Computed values

According to rev-vdW-DF2, Pb2Sn3S2Se3 [Imm2] (remark: doubtful: it includes the strain energy of another functional's geometry) has an enthalpy of mixing ΔH_mix from the Immm end members Pb5S2Se3 and Sn5S2Se3 of 3.857 meV atom⁻¹. At the PET-OMat-S (machine-learned potential) level, PbSn4S2Se3 [Imm2] (remark: doubtful: the cell and its end members may not have kept one structure) shows an enthalpy of mixing ΔH_mix from the Immm end members Pb5S2Se3 and Sn5S2Se3 of 0.288 meV atom⁻¹.